Computed values

[r2SCAN+rVV10 with HSE06 band edges] BeTe(110) (F-43m)/AlAs(110) (F-43m) heterostructure: VBO (BeTe − AlAs) = 0.24 eV
[r2SCAN+rVV10 with HSE06 band edges] NaCl(110) (Fm-3m)/CuInS2(110) (I-42d) heterostructure: VBO (NaCl − CuInS2) = -3.08 eV, CBO (NaCl − CuInS2) = 2.42 eV
[r2SCAN+rVV10 with HSE06 band edges] Sb2S3(100) (Pnma)/SmSF(001) (P4/nmm) heterostructure (remark: 4f levels left out): VBO (Sb2S3 − SmSF) = 0.83 eV, CBO (Sb2S3 − SmSF) = 0.58 eV
[r2SCAN+rVV10 with HSE06 band edges] CdTe(110) (F-43m)/Si3N4(10-10) (P31c) heterostructure: VBO (CdTe − Si3N4) = 1.02 eV, CBO (CdTe − Si3N4) = -3.83 eV